Sr$_{2}$OPo in P4/nmm was studied in PET-MAD-S 1.6 (machine-learned potential), where its average volume per atom equals 27.8 Å³/atom. KNa$_{2}$Sb in Fm-3m was studied in SevenNet-l3i5+D3(BJ) (machine-learned potential), where its average volume per atom equals 27.5 Å³/atom. MgFePt2 in P4/mmm (+1% biaxial strain in the (001) plane) was studied in revTPSS, where its average volume per atom equals 14.6 Å³/atom. Within optPBE-vdW, AgYZn$_{4}$ in P6/mmm is found to have an average volume per atom of 18.2 Å³/atom. magnesium selenide (MgSe) in R3m was studied in SevenNet-l3i5 (machine-learned potential), where its average volume per atom equals 27.0 Å³/atom. Within optB88-vdW, Na$_{3}$Cu$_{2}$AuC$_{6}$ in C2/m is found to have an average volume per atom of 17.3 Å³/atom. PtNiCuAl3 in P3m1 (+2.4% uniaxial strain along [1-100]) was studied in r²SCAN, where its average volume per atom equals 13.1 Å³/atom. Within GGA-PBEsol, PtSi4C4Sn in P3m1 is found to have an average volume per atom of 12.6 Å³/atom.